Q: What does RPBE//rev-vdW-DF2 give for the reaction Al(iPr-amd)Cl* → AlCl* + iPr-amd* on Al-terminated θ-CuAl2(001) (iPr-amd: N,N'-diisopropylacetamidinate) (remark: this method puts whole depositions too far uphill)?
A: The ΔE of reaction with adsorbates at infinite separation is -0.14 eV.

Q: What does RPBE//r²SCAN+rVV10 give for the reaction O-Hf(NEtMe)3* + O → O-HfO(NEtMe)2* + NEtMe (ligand's substitution by a radical; following O-H* + Hf(NEtMe)4 → O-Hf(NEtMe)3* + HNEtMe; the grafted Hf is bonded to one O and one OH of the surface) on low-cristobalite SiO₂(101) with 4.9 single silanol groups per square nanometre (cell cross-section 1.63 nm² parallel to the surface) (remark: not checked against measurements)?
A: The energy change on going from the separated reactants to the separated products is -3.55 eV and the reaction energy for the lowest-energy site found, between separated reactants and separated products is -3.45 eV.

Q: What does optB88-vdW//rev-vdW-DF2 give for the reaction Si3H8* → SiH3SiH2SiH2* + H* on Si-terminated CoSi2(111) precovered with 16.1 Si per nm² (1.12 nm² cell) (remark: not checked against measurements)?
A: The ΔE of reaction with adsorbates at infinite separation is -0.92 eV.

Q: What does ωB97M-V//r²SCAN+rVV10 give for the etch step *Zn + *OH + HF(g) → *Zn-F + H2O(g) (HF turning OH into H2O, with its F going to Zn; once the site has reacted with 1 HF) on bare a-InGaZnO₄ (simulation cell with a 1.16 nm² cross-section parallel to the surface) (remark: not checked against measurements; one patch of a glass that a learned potential made; other bonds change too)?
A: The energy change of reaction, separated reactants to products after desorption is 0.46 eV, the energy change from the separated reactants to the products as adsorbed, desorption not included is -1.38 eV and the product desorption energy is 1.84 eV.

Q: What does optB88-vdW//rev-vdW-DF2 give for the reaction Al(C2H5)F* → AlF* + C2H5* on Al-terminated RuAl(100) (remark: this method puts whole depositions too far uphill)?
A: The ΔE of reaction with adsorbates at infinite separation is 0.32 eV.

Task: estimate the r²SCAN+rVV10//rev-vdW-DF2 result for the reaction Ta((CH3)3CNH)(NH3)* → Ta((CH3)3CNH2)(NH2)* on N-terminated ε-TaN(10-11) (remark: this method puts whole depositions too far uphill).
Answer: ΔE of reaction with adsorbates at infinite separation -0.05 eV

Q: What does r²SCAN+rVV10//rev-vdW-DF2 give for the surface reaction Ti(HI)(NH)I₃_ads → Ti(NH)I₃_ads + HI_ads at the N/Ti-terminated (100) surface of TiN (remark: this method puts whole depositions too far uphill)?
A: The ΔE of reaction with adsorbates at infinite separation is -0.13 eV.

Q: What does optB88-vdW//r²SCAN+rVV10 give for the reaction Ru(EtCp)(dmpd) → C14H19Ru* + H* (by C-H scission; Ru(EtCp)(dmpd) = (2,4-dimethylpentadienyl)(ethylcyclopentadienyl)ruthenium) at a full inhibitor layer of acetic acid (bound by AcOH → C2H3O2* + ½ H2; 7.6 per nm²), less one molecule per cell, on pristine Ru(0001) (cell footprint 1.57 nm²) (remark: not checked against measurements; a product has no bond to the surface, and might desorb)?
A: The reaction energy from the separated reactants to the adsorbed products is 0.46 eV.